Interstitial Ta in β-Si3N4 in P63/m (in its lowest form at each charge) was studied in DFT (r2SCAN) (remark: not checked against measurements), where its E(2+/1+) - E_VBM equals 2.48 eV, its pressure coefficient of the (+2/+1) charge transition level with respect to the valence band edge equals 0 meV/GPa and its d(EC − ET)/dp, +2/+1 level equals 15 meV/GPa. CHC(C)O adsorbed on the Mo(321) surface was studied in rev-vdW-DF2 (remark: this method missed its lab check), where its E_form (ref. CH4(g), H2O(g), H2(g)) equals 1.97 eV. Within hybrid DFT (HSE06), a Si dangling bond (back-bonded to two Ge and one Si) near the HfO2/SiO2/Si0.75Ge0.25(001) interface with Si0.75Ge0.25 strained to Si (0.6 Å into the Si0.75Ge0.25 from interface 4, the lower (001) face of Si0.75Ge0.25 against SiO2, total charge -1, reaction: Si-H + H in a bond of the channel → bare Si + H2) (remark: one path at one site in one model; the bonds that change differ from those named; this method missed its lab check) is found to have a forward activation energy of 1.07 eV, an energy of the transition state relative to the final state of 0.38 eV and an energy of the final state relative to the initial state of 0.69 eV. The reaction Ge-H* + SiH3Cl → Ge-Cl* + SiH4 on Ge(100)-2×1:H, with a single H on every dimer atom (1.28 nm² periodic slab model) was studied in r2SCAN+rVV10, where its Ge–Cl separation at the saddle point for the bond that forms equals 3.10 Å, its Si–H separation at the saddle point for the bond that forms equals 1.55 Å, its dTS(Ge–H) of the bond cleaved in the reaction equals 1.86 Å, its dTS(Si–Cl) of the bond cleaved in the reaction equals 2.99 Å, its lower bound on the saddle-point imaginary frequency equals 77 cm-1 and its zero-point energy difference between the transition state and the separated reactants equals -0.01 eV. Within LAK on r2SCAN geometries, an O atom (bonded to 2 In and 2 Zn at 1.99 to 2.26 Å) in amorphous In-Ga-Zn oxide (In:Ga:Zn = 5:1:3) (defect-free, quenched sample 3) (remark: such values missed their lab check; a learned potential made the glass) is found to have a ¹⁷O C_Q of -2.90 MHz. A Zn atom (bonded to 4 O; 3.71 Å from the defect) at interstitial H (charge -1; as a hydroxyl; nearest metals Ga at 2.3 Å, Zn at 2.4 Å, Ga at 2.7 Å, Ga at 2.8 Å and Zn at 2.9 Å) in non-crystalline Ga-Zn oxide of metal composition Ga:Zn = 1:2 was studied in LAK on r2SCAN geometries (remark: such values missed their lab check; a learned potential made the glass; metals trap two of the electrons, and in HSE06 such forms are almost never as stable as charge +1), where its C_Q (e²qQ/h) of ⁶⁷Zn equals -16.4 MHz. layered hexagonal GaN doped with 8.33 cat% Gd, held flat (wz (0001) in-plane lattice, ε∥ = -1%, 1 SQS, Ga44Gd4N48) was studied in DFT (LDA) (remark: not checked against measurements), where its a-axis lattice parameter equals 3.177 Å and its unit-cell dimension along the c axis equals 5.277 Å. A Si atom (in Cl3Si; bonded to 3 Cl, and to N of the surface) of reacted SiCl4 (split into Cl3Si (on Al and N) and Cl (on Al)) on clean AlN(10-10) surface (surface coverage 1.08 nm⁻²) was studied in HSE06 ΔSCF on r2SCAN+rVV10 geometries (remark: not checked against measurements; other products may be lower), where its Si 2p3/2 core-level shift with respect to Si bound to 4 Cl atoms in gaseous SiCl4 equals -1.91 eV. A Ga atom (bonded to 4 O; 2.87 Å from the defect) at an O vacancy holding one H (charge -1; as H on metal; the missing O was bonded to 2 In and 1 Zn; nearest metals In at 2.0 Å, In at 2.1 Å, Zn at 2.4 Å, Ga at 2.8 Å and Ga at 2.9 Å) in a-InGaZnO4 was studied in DFT (r2SCAN) (remark: such values missed their lab check; a learned potential made the glass; metals trap two of the electrons, and in HSE06 such forms are almost never as stable as charge +1; the sign means little, as η is near 1), where its C_Q(⁷¹Ga) equals -8.8 MHz and its EFG asymmetry parameter η equals 0.97. the reaction star-C4* → CCC* + C* on Al-terminated γ-TiAl(110) (star-C4: three bare carbon atoms around a fourth) was studied in optB88-vdW//rev-vdW-DF2 (remark: not checked against measurements), where its ΔE_rxn (species adsorbed separately) equals -0.39 eV. An inhibitor layer of bis(dimethylamino)dimethylsilane (bound by SiMe2(NMe2)2 + H* → SiC4H12N* + C2H7N) on TiN(111), with a full layer of O in the places of the next N, and H on one O in three (1.62 nm² cell, 0.6 molecules per nm²) was studied in r2SCAN+rVV10 (remark: sensitive to the site; some protons have moved; this layer may not form), where its A_vdW/A_surface, with A_vdW the area covered by the molecules' van der Waals spheres equals 0.27, its largest pinhole diameter equals 8.2 Å and its mean height of the topmost atoms of the molecules above the surface equals 3.9 Å. polar o-HfO2 co-doped on the cation sublattice with Ca (3.12%) and Nb (6.25%) (no applied stress, one SQS realization with cell contents Hf29Nb2CaO64) was studied in DFT (r2SCAN) (remark: not checked against measurements), where its computed energy band gap (counting any defect levels) equals 3.50 eV. V_O in a-Ga-Zn-O (Ga:Zn = 1:1) (EF = E_CBM, μ = ½E(O2)) was studied in HISS (remark: a learned potential made the glass; not checked against measurements), where its standard deviation of the formation energy over sites, charge state +2 equals 0.97 eV and its standard deviation of the formation energy over sites, charge state 0 equals 0.38 eV. Within r2SCAN with spin–orbit coupling, cubic Laves phase Al2La in Fd-3m (remark: not checked against measurements) is found to have a ballistic-limit conductance per cross-sectional area, current crossing the (001) plane of 0.452 ×10¹⁵ S/m², a ballistic-limit conductance per cross-sectional area, current crossing the (110) plane of 0.445 ×10¹⁵ S/m², a ballistic-limit conductance per cross-sectional area, current crossing the (111) plane of 0.451 ×10¹⁵ S/m² and an average Sharvin conductance per unit area over all plane orientations of 0.451 ×10¹⁵ S/m². Within transition-state theory on optB88-vdW//r2SCAN+rVV10, tetrakis(dimethylamido)hafnium adsorbed on a full inhibitor layer of 1,3-dimethylimidazol-2-ylidene (bound by IMe + H* → C5H9N2*; 0.8 per nm²) on amorphous HfO2 with 6.7 OH/nm² (1.19 nm² periodic slab model) (remark: not checked against measurements; crowded by its periodic images; one patch of a glass that a learned potential made; with estimated vibrations) is found to have an Arrhenius activation energy Ea,des for desorption of the intact molecule, T = 250 °C of 1.92 eV, a log10[k_des,mol (s⁻¹)] at 150 °C of 1.8, a log10[k_des,mol (s⁻¹)] at 250 °C of 6.1 and a log10[k_des,mol (s⁻¹)] at 350 °C of 9.1. the dissociation of adsorbed CH2CHCH2O into adsorbed CH2CHCH2 and O on Cu(111) was studied in RPBE//rev-vdW-DF2, where its barrier height from the adsorbed reactant to the transition state equals 0.71 eV.